Computed values

| crystal | space group | system | functional | remark | result |
|---|---|---|---|---|---|
| glassy InGaZnO4 | - | O atom (bonded to 3 In and 1 Zn; 3.15 Å from the defect) at interstitial H (charge -1; as a hydroxyl; nearest metals Ga at 2.4 Å, In at 2.5 Å, In at 2.7 Å, In at 2.9 Å and In at 3.1 Å) | LAK on r²SCAN geometries | such values missed their lab check; a learned potential made the glass; metals trap two of the electrons, and in HSE06 such forms are almost never as stable as charge +1; includes a lasting rearrangement of the glass | quadrupole coupling C_Q of ¹⁷O -1.46 MHz |
| Hf(NEt2)4 adsorbed on hydroxylated monoclinic HfO2(-111), with 2.3 terminal OH and 2.3 bridging OH per nm² | - | coverage 0.57 per nm², intact | HSE06-D3//r²SCAN+rVV10 | not checked against measurements; at best metastable, as a reacted form is lower in r2SCAN+rVV10 | adsorption energy (negative if bound) -1.92 eV |
| Mg single atom on suspended monolayer h-BN containing a four-atom vacancy cluster (B + 3 nearest neighbours) | - | - | HSE06+rVV10 on r²SCAN+rVV10 geometries | not checked against measurements; assumes that the spin changes freely | barrier to pass through the sheet from where it lands 0.77 eV |
| decomposition of surface-bound CH2NH2 to surface-bound CH2NH and hydrogen adatom on Ru(0001) | - | - | rev-vdW-DF2 | - | N-H distance in the transition state (breaking bond) 1.41 Å; magnitude of the transition state's imaginary frequency (rigid slab) 1175 cm-1; net Bader charge on the adsorbate in the transition state -0.32 e; zero-point correction to the forward barrier -0.16 eV |
| bare Cu(111) slab | - | surface Cu atom (bonded to 9 Cu, and to F of the adsorbate; level with the adsorbate-free surface's top heavy atom; one of 3 alike) beside intact adsorbed MoF6, surface concentration Γ = 1.14 nm⁻² | PBEsol ΔSCF on r²SCAN+rVV10 geometries | its lab check passed, but had no case like this | core-level Cu 2p3/2 binding energy (from the Fermi level, calibrated to one measured line) 932.29 eV; core-level Cu 2p3/2 binding-energy shift (relative to the substrate's own line) -0.52 eV |
| (10-10) 180° domain wall in wurtzite CuI | - | IDB* wall with zigzag geometry | LDA on r²SCAN+rVV10 geometries | not checked against measurements; a lower form on the path isn't counted | wall energy 9.9 mJ/m²; barrier for the whole wall to move one step 178.7 mJ/m² |
| gaseous As(SH)3 | - | name: tris(sulfanyl)arsine | binary-encounter-Bethe (BEB) theory on Hartree-Fock orbitals with an ωB97M-V threshold | not checked against measurements | total electron-impact ionization cross section at 70 eV 15.5 Å²; total electron-impact ionization cross section at 100 eV 14.4 Å²; total electron-impact ionization cross section at 200 eV 10.7 Å²; total electron-impact ionization cross section at 500 eV 5.93 Å²; total electron-impact ionization cross section at 1000 eV 3.51 Å² |
| glassy In2O3 | - | In atom (bonded to 5 O; 3.99 Å from the defect) (the lower in shift of 2 such) at an O vacancy (charge 0; the missing O was bonded to 4 In; nearest metals In at 2.0 Å, In at 2.0 Å, In at 2.4 Å, In at 2.7 Å and In at 4.0 Å) | r2SCAN meta-GGA | not checked against measurements; a learned potential made the glass; it may ionize in a larger cell; with the core hole its sign may differ | initial-state In 1s binding-energy shift (relative to its element's mean in the defect-free film) -0.10 eV; initial-state In 1s binding-energy shift (relative to the same atom without the defect) 0.00 eV |
| clean (111) surface of Ir | - | reaction TaCl5 → TaCl4* + Cl* (dissociative adsorption), surface cell area 1.02 nm² | rev-vdW-DF2//r²SCAN+rVV10 | not checked against measurements | adsorption energy before reaction (negative if bound) -2.23 eV; reaction energy (from the separated reactants to the product) -2.34 eV; reaction energy (from the separated reactants to the product, at the best site found) -2.41 eV |
| pair of neutral Cu and Pd atoms in vacuum | - | lowest state found, V(r)/(Z_1Z_2e²/4πε_0r) | scalar-relativistic r²SCAN | not checked against measurements | screening function (2.2 Å apart) -0.000220 |
| interstitial O near the interface of amorphous SiO2 on amorphous InGaZnO4 | - | 6.2 Å into the amorphous InGaZnO4 from interface 2, bonded to 1 In + 1 O + 1 Zn at charge +2, bonded to 2 Ga + 1 In + 1 Zn at charge -2 | HSE06 hybrid DFT | one site in one model; the defect moves or rebonds away from this site; not converged with the cell's size; an unsure charge correction; this method missed its lab check; includes rebonding | mass-weighted displacement ΔQ between the charge states (+2/0) 23.4 amu^½ Å |
| (0001) face of low quartz (α-SiO2), terminated by geminal silanols at 9.7 per nm² | - | O atom (bonded to Mo) of intact adsorbed MoOCl4, surface concentration Γ = 0.70 nm⁻² | HSE06 ΔSCF on r²SCAN+rVV10 geometries | its lab check passed, but had no case like this; less sure, as electrons probably drifted into a level that the hole pulls down | core-level O 1s binding energy (from the vacuum level of the adsorbate-free surface, calibrated to one measured line) 538.29 eV; core-level O 1s binding-energy shift (relative to the substrate's own line) 0.31 eV |
| W(NtBu)2(NMe2)2 adsorbed on hydroxylated bixbyite Y2O3(111), with 3.1 bridging OH per nm² | - | coverage 0.52 × 10¹⁴ cm⁻², molecular state | RPBE-D3//r²SCAN+rVV10 | not checked against measurements; a bond of the surface opens | adsorption energy (negative if bound) -1.51 eV |
| reaction Mo(PhMe)2(g) + 3 H2(g) → Mo(s) + PhMe(g) + 7/2 C2H4(g) | - | - | ωB97M(2) with measured sublimation enthalpies | the same calculation in ωB97M-V missed its lab check | reaction enthalpy at 298 K 0.30 eV |
| non-crystalline In–Ga–Zn oxide with [In]:[Ga]:[Zn] = 4:1:1 | - | O atom (bonded to 3 In and 1 Ga; 3.11 Å from the defect) at interstitial H (charge -1; as a hydroxyl; nearest metals In at 2.5 Å, Zn at 2.6 Å, In at 2.7 Å, In at 2.7 Å and In at 3.0 Å) | HSE06 on r²SCAN geometries | such values missed their lab check; a learned potential made the glass; it may ionize in a larger cell; metals trap two of the electrons, and in HSE06 such forms are almost never as stable as charge +1 | quadrupole coupling C_Q of ¹⁷O 1.56 MHz |
| silicon (Si) | Fd-3m, No. 227 | 60° perfect dislocation, Burgers vector 1/2⟨110⟩, line along ⟨110⟩, glide plane (111), core structure: glide set, with a 5/7 ring and its core atoms paired along the line, dipole array with cores 18 Å apart | r2SCAN meta-GGA | not checked against measurements | smallest bond angle (at the core) 91 degrees; largest bond angle (at the core) 138 degrees; lowest change in an atom's Voronoi volume from the bulk (at the core) -9.1 %; highest change in an atom's Voronoi volume from the bulk (at the core) 15.1 % |